First-principles data

Ni<sub>5</sub>Mo [P-62m, hexagonal], at 15 gigapascals by OFR2 -> volume 11 Å³/atom
Cd<sub>4</sub>GeSiO<sub>8</sub> [P2/m, monoclinic], biaxial ε<sub>∥</sub> = +2.4%, (010) plane by evGW0@r2SCAN -> calculated smallest direct gap 1.759 eV